PBEsol on r²SCAN+rVV10 geometries run on a free-standing (101) film of 8 cation layers cut from tetragonal (P42/nmc) Hf0.5Zr0.5O2, indexed on a 3.6 × 3.6 × 5.2 Å cell, Hf and Zr in alternate planes, in-plane lattice relaxed, with areas as cut, bare (remark: not checked against measurements) finished: specific surface energy (mean of both faces) = 1.10 J/m^2, ΔE_tot w.r.t. the bulk P21/c phase = 299.7 meV per cation, total energy of the corresponding bulk phase relative to the bulk m-phase (P21/c) = 106.6 meV per cation, magnitude of the vacuum potential step across the slab = 0.23 eV
RPBE//rev-vdW-DF2 run on rhodium silicide (RhSi) in No. 62, (011) surface, outer planes as cut: Rh2/Si2/Si2/Rh2 at depths of 0.0/0.7/1.8/2.5 Å, axes: 5.6 × 3.1 × 6.4 Å (remark: not checked against measurements) finished: specific surface energy = 2.00 J/m^2